{"compound": "H-passivated Si(111) surface with one H bonded to each top-layer Si", "system": "band of the Si-H stretch of SiH bonded to three Si (5 modes per cell) at the reacting site before the step Si-H* + SiMe3(NMe2) → Si-SiMe3* + HNMe2, in-plane cell area of 1.2 nm²", "method": "rev-vdW-DF2", "harmonic wavenumber (intensity-weighted mean) [cm-1]": 2074}
{"compound": "amorphous SiO2 with 4.1 OH per nm²", "system": "band of the antisymmetric deformation of CH3 bonded to C (mixed with the scissor of CH2 bonded to C and N; antisymmetric deformation of CH3 bonded to N; 7 modes per cell) at the reacting site before the step O-H* + O-Hf(NEtMe)3* → (O)2Hf(NEtMe)2* + HNEtMe (earlier: Hf(NEtMe)4 binds at O-H and loses NEtMe as HNEtMe), 1.5 nm² cell", "method": "PBEsol", "remark": "such values missed their lab check in r2SCAN+rVV10; one small patch, and a learned potential made the glass", "harmonic wavenumber (intensity-weighted mean) [cm-1]": 1413}